First-principles data

At the r2SCAN+rVV10 level, Au$_2$La$_2$Sb [P4/mbm] shows a number of 5s electrons per antimony atom in filled states of 1.7, an occupied Sb 5s band centre relative to E$_F$ of -9.40 eV, a number of 5p electrons per antimony atom in filled states of 3.7 and an occupied Sb 5p band centre relative to E$_F$ of -2.65 eV. At the r2SCAN level, Ga$_6$PdMg$_2$ [C2/m] shows a number of 4d electrons per palladium atom in filled states of 9.3, an occupied Pd 4d band centre relative to E$_F$ of -3.94 eV, a number of 4s electrons per gallium atom in filled states of 1.1, an occupied Ga 4s band centre relative to E$_F$ of -6.47 eV, a number of 4p electrons per gallium atom in filled states of 2.3 and an occupied Ga 4p band centre relative to E$_F$ of -4.02 eV. At the r2SCAN level, Au$_2$EuCe [P2$_1$/m] shows a number of 5d electrons per cerium atom in filled states of 2.2, an occupied Ce 5d band centre relative to E$_F$ of -2.32 eV, a number of 4f electrons per cerium atom in filled states of 1.2, an occupied Ce 4f band centre relative to E$_F$ of -0.45 eV, a number of 5d electrons per europium atom in filled states of 1.6 and an occupied Eu 5d band centre relative to E$_F$ of -2.60 eV. According to r2SCAN+U, Zn$_2$MnAs$_2$O$_8$ [P$\bar{1}$] has a number of 4p electrons per arsenic atom in filled states of 1.2, a mean energy of the filled arsenic 4p states measured from the valence band edge of -6.03 eV, a number of 2p electrons per oxygen atom in filled states of 5.1 and a mean energy of the filled oxygen 2p states measured from the valence band edge of -3.83 eV. According to r2SCAN+rVV10, N$_4$H$_4$ [Pmna] has a number of 2p electrons per nitrogen atom in filled states of 3.5, a mean energy of the filled nitrogen 2p states measured from the valence band edge of -5.24 eV, a number of 1s electrons per hydrogen atom in filled states of 0.5 and a mean energy of the filled hydrogen 1s states measured from the valence band edge of -8.10 eV. At the r2SCAN+U+rVV10 level, NaAgMnI4 [I-4] shows a number of 4d electrons per silver atom in filled states of 9.9, a mean energy of the filled silver 4d states measured from the valence band edge of -2.57 eV, a number of 3d electrons per manganese atom in filled states of 5.3, a mean energy of the filled manganese 3d states measured from the valence band edge of -3.80 eV, a number of 5p electrons per iodine atom in filled states of 5.6 and a mean energy of the filled iodine 5p states measured from the valence band edge of -1.76 eV. At the r2SCAN level, GaZn$_2$Ni$_3$ [P4/mmm] shows a number of 4p electrons per gallium atom in filled states of 2.6 and an occupied Ga 4p band centre relative to E$_F$ of -4.79 eV. According to r2SCAN, ordered Cs$_{1.5}$Na$_{0.5}$MoO$_4$ [P$\bar{3}$m1] has a number of 5p electrons per cesium atom in filled states of 5.9, a mean energy of the filled cesium 5p states measured from the valence band edge of -5.75 eV, a number of 4d electrons per molybdenum atom in filled states of 3.5, a mean energy of the filled molybdenum 4d states measured from the valence band edge of -2.90 eV, a number of 2p electrons per oxygen atom in filled states of 4.9 and a mean energy of the filled oxygen 2p states measured from the valence band edge of -1.24 eV. At the r2SCAN level, VRh$_2$Ge [Pmmn] shows a number of 4d electrons per rhodium atom in filled states of 8.3, an occupied Rh 4d band centre relative to E$_F$ of -3.18 eV, a number of 3d electrons per vanadium atom in filled states of 3.8, an occupied V 3d band centre relative to E$_F$ of -2.19 eV, a number of 4s electrons per germanium atom in filled states of 1.4 and an occupied Ge 4s band centre relative to E$_F$ of -10.06 eV. According to r2SCAN+rVV10, AgKCsP [P2$_1$/m] has a number of 5p electrons per cesium atom in filled states of 5.9, a mean energy of the filled cesium 5p states measured from the valence band edge of -9.60 eV, a number of 3p electrons per potassium atom in filled states of 6.0, a mean energy of the filled potassium 3p states measured from the valence band edge of -14.71 eV, a number of 4d electrons per silver atom in filled states of 9.8 and a mean energy of the filled silver 4d states measured from the valence band edge of -4.09 eV. At the r2SCAN+rVV10 level, C$_{14}$H$_{10}$Cl$_2$N$_2$ [P2$_1$/c] shows a number of 2p electrons per carbon atom in filled states of 2.8, a mean energy of the filled carbon 2p states measured from the valence band edge of -5.08 eV, a number of 1s electrons per hydrogen atom in filled states of 0.7, a mean energy of the filled hydrogen 1s states measured from the valence band edge of -6.14 eV, a number of 2p electrons per nitrogen atom in filled states of 3.3 and a mean energy of the filled nitrogen 2p states measured from the valence band edge of -3.78 eV. According to r2SCAN, AgNi$_4$La$_2$Si$_3$ [P$\bar{4}$m2] has a number of 5d electrons per lanthanum atom in filled states of 2.3, an occupied La 5d band centre relative to E$_F$ of -2.81 eV, a number of 4f electrons per lanthanum atom in filled states of 0.2, an occupied La 4f band centre relative to E$_F$ of -1.93 eV, a number of 3d electrons per nickel atom in filled states of 8.9 and an occupied Ni 3d band centre relative to E$_F$ of -1.94 eV. At the r2SCAN+rVV10 level, C$_9$H$_{18}$S$_2$Te [P2$_1$] shows a number of 2p electrons per carbon atom in filled states of 3.3, a mean energy of the filled carbon 2p states measured from the valence band edge of -5.98 eV, a number of 1s electrons per hydrogen atom in filled states of 0.7, a mean energy of the filled hydrogen 1s states measured from the valence band edge of -6.01 eV, a number of 5s electrons per tellurium atom in filled states of 1.8 and a mean energy of the filled tellurium 5s states measured from the valence band edge of -9.91 eV. According to r2SCAN, Au$_5$Ag$_6$ [C2/m] has a number of 4d electrons per silver atom in filled states of 9.9, an occupied Ag 4d band centre relative to E$_F$ of -4.53 eV, a number of 5d electrons per gold atom in filled states of 9.8 and an occupied Au 5d band centre relative to E$_F$ of -4.28 eV. According to r2SCAN, SnAlNb$_{14}$ [P4/mmm] has a number of 4d electrons per niobium atom in filled states of 4.2, an occupied Nb 4d band centre relative to E$_F$ of -1.76 eV, a number of 3p electrons per aluminum atom in filled states of 2.3, an occupied Al 3p band centre relative to E$_F$ of -2.52 eV, a number of 5s electrons per tin atom in filled states of 1.2 and an occupied Sn 5s band centre relative to E$_F$ of -8.51 eV. At the r2SCAN+rVV10 level, HfSc$_3$Tl$_3$Se$_8$ [R$\bar{3}$m] shows a number of 6s electrons per thallium atom in filled states of 1.9, a mean energy of the filled thallium 6s states measured from the valence band edge of -5.12 eV, a number of 6p electrons per thallium atom in filled states of 0.9, a number of 3d electrons per scandium atom in filled states of 1.6, a number of 5d electrons per hafnium atom in filled states of 2.6 and a number of 4p electrons per selenium atom in filled states of 4.7. At the r2SCAN level, Zn$_2$Mg$_9$Y [I4$_1$/amd] shows a number of 4d electrons per yttrium atom in filled states of 2.6, an occupied Y 4d band centre relative to E$_F$ of -1.26 eV, a number of 3d electrons per zinc atom in filled states of 10 and an occupied Zn 3d band centre relative to E$_F$ of -7.57 eV. At the r2SCAN level, NiYSb$_2$ [P4/nmm] shows a number of 5p electrons per antimony atom in filled states of 3.5 and an occupied Sb 5p band centre relative to E$_F$ of -3.38 eV. At the r2SCAN level, FeMnNbHf [P4mm] shows a number of 5d electrons per hafnium atom in filled states of 3.2, an occupied Hf 5d band centre relative to E$_F$ of -2.29 eV, a number of 4d electrons per niobium atom in filled states of 4.3, an occupied Nb 4d band centre relative to E$_F$ of -2.59 eV, a number of 3d electrons per manganese atom in filled states of 6.0 and an occupied Mn 3d band centre relative to E$_F$ of -1.50 eV. At the r2SCAN+rVV10 level, C$_{14}$H$_{10}$N$_4$O$_6$ [P2$_1$/c] shows a number of 2p electrons per carbon atom in filled states of 2.6, a mean energy of the filled carbon 2p states measured from the valence band edge of -5.07 eV, a number of 1s electrons per hydrogen atom in filled states of 0.6, a mean energy of the filled hydrogen 1s states measured from the valence band edge of -6.46 eV, a number of 2p electrons per oxygen atom in filled states of 4.5 and a mean energy of the filled oxygen 2p states measured from the valence band edge of -3.55 eV. At the r2SCAN level, SrPt2ZnIn [I-4m2] shows a number of 5d electrons per platinum atom in filled states of 9.3, an occupied Pt 5d band centre relative to E$_F$ of -3.15 eV, a number of 3d electrons per zinc atom in filled states of 10, an occupied Zn 3d band centre relative to E$_F$ of -7.31 eV, a number of 5s electrons per indium atom in filled states of 1.4 and an occupied In 5s band centre relative to E$_F$ of -5.96 eV. According to r2SCAN+U, FeAs$_2$O$_6$ [C2/m] has a number of 3d electrons per iron atom in filled states of 6.1, a mean energy of the filled iron 3d states measured from the valence band edge of -3.34 eV, a number of 4s electrons per arsenic atom in filled states of 0.7, a mean energy of the filled arsenic 4s states measured from the valence band edge of -11.32 eV, a number of 4p electrons per arsenic atom in filled states of 1.2 and a mean energy of the filled arsenic 4p states measured from the valence band edge of -7.22 eV. At the r2SCAN+U level, IrCrO$_4$ [P2/c] shows a number of 3d electrons per chromium atom in filled states of 4.0, an occupied Cr 3d band centre relative to E$_F$ of -3.09 eV, a number of 5d electrons per iridium atom in filled states of 6.5, an occupied Ir 5d band centre relative to E$_F$ of -4.01 eV, a number of 2p electrons per oxygen atom in filled states of 4.9 and an occupied O 2p band centre relative to E$_F$ of -4.63 eV. According to r2SCAN+rVV10, C12H8MoN2O4Zn [P21/m] has a number of 4d electrons per molybdenum atom in filled states of 3.5, a mean energy of the filled molybdenum 4d states measured from the valence band edge of -3.85 eV, a number of 2p electrons per carbon atom in filled states of 2.8, a mean energy of the filled carbon 2p states measured from the valence band edge of -5.00 eV, a number of 2p electrons per oxygen atom in filled states of 4.9 and a mean energy of the filled oxygen 2p states measured from the valence band edge of -2.22 eV. At the r2SCAN+rVV10 level, Ca(N$_3$)$_2$·2H$_2$O [P2$_1$/c] shows a number of 2p electrons per oxygen atom in filled states of 5.1, a mean energy of the filled oxygen 2p states measured from the valence band edge of -4.83 eV, a number of 2p electrons per nitrogen atom in filled states of 3.3, a mean energy of the filled nitrogen 2p states measured from the valence band edge of -4.31 eV, a number of 1s electrons per hydrogen atom in filled states of 0.4 and a mean energy of the filled hydrogen 1s states measured from the valence band edge of -8.01 eV. At the r2SCAN+U level, Pu$_3$Tl$_2$TeO$_{12}$ [P$\bar{1}$] shows a number of 5f electrons per plutonium atom in filled states of 4.8, a mean energy of the filled plutonium 5f states measured from the valence band edge of -1.96 eV, a number of 5s electrons per tellurium atom in filled states of 0.7, a mean energy of the filled tellurium 5s states measured from the valence band edge of -9.39 eV, a number of 5p electrons per tellurium atom in filled states of 1.2 and a mean energy of the filled tellurium 5p states measured from the valence band edge of -5.52 eV. At the r2SCAN level, Ru$_2$NiLa$_4$ [Fdd2] shows a number of 5d electrons per lanthanum atom in filled states of 2.2, an occupied La 5d band centre relative to E$_F$ of -1.93 eV, a number of 4f electrons per lanthanum atom in filled states of 0.2, an occupied La 4f band centre relative to E$_F$ of -1.50 eV, a number of 3d electrons per nickel atom in filled states of 8.9 and an occupied Ni 3d band centre relative to E$_F$ of -1.49 eV. According to r2SCAN, LaPtAs [P63/mmc] has a number of 4s electrons per arsenic atom in filled states of 1.5, an occupied As 4s band centre relative to E$_F$ of -11.70 eV, a number of 4p electrons per arsenic atom in filled states of 3.7 and an occupied As 4p band centre relative to E$_F$ of -3.65 eV. According to r2SCAN, HP-Bi$_2$O$_3$ [P31c] has a number of 6s electrons per bismuth atom in filled states of 1.7, a mean energy of the filled bismuth 6s states measured from the valence band edge of -8.31 eV, a number of 6p electrons per bismuth atom in filled states of 1.4, a mean energy of the filled bismuth 6p states measured from the valence band edge of -3.45 eV, a number of 2p electrons per oxygen atom in filled states of 5.0 and a mean energy of the filled oxygen 2p states measured from the valence band edge of -2.39 eV. At the r2SCAN level, Ga$_2$AgPdSr [I$\bar{4}$m2] shows a number of 4p electrons per gallium atom in filled states of 2.5 and an occupied Ga 4p band centre relative to E$_F$ of -2.52 eV. According to r2SCAN+rVV10, TlHoTe2 [R-3m] has a number of 6s electrons per thallium atom in filled states of 1.9, a mean energy of the filled thallium 6s states measured from the valence band edge of -5.52 eV, a number of 6p electrons per thallium atom in filled states of 1.0, a number of 5d electrons per holmium atom in filled states of 1.9, a number of 5s electrons per tellurium atom in filled states of 1.7 and a mean energy of the filled tellurium 5s states measured from the valence band edge of -11.36 eV. According to r2SCAN+U, PuPtPb$_2$O$_6$ [C2/m] has a number of 6d electrons per plutonium atom in filled states of 1.5, an occupied Pu 6d band centre relative to E$_F$ of -4.99 eV, a number of 5f electrons per plutonium atom in filled states of 4.9, an occupied Pu 5f band centre relative to E$_F$ of -2.05 eV, a number of 2p electrons per oxygen atom in filled states of 4.7 and an occupied O 2p band centre relative to E$_F$ of -3.73 eV.